In3Sb2 (P-3m1), (10-10) surface, 8.5 Å film | DFT-r2SCAN | mean distance to the nearest neighbour 2.933 Å | distance between the film's outermost nuclei 7.152 Å | shortest distance between two atoms 2.808 Å